DFT results

According to r2SCAN, O_i point defect near the interface of a-ZrO2 on a-Al2O3 (charge-dependent bonding (0: 2 Al + 1 O, -2: 4 Al), 5.5 Å within a-Al2O3 from interface 1) (remark: one site in one model; shallow levels aren't counted; includes a wider rearrangement of the stack) has an equilibrium trap charge state with E_F at E_v of a-ZrO2 of 0.00 e and a q(E_F = E_CBM), a-ZrO2 of -2 e.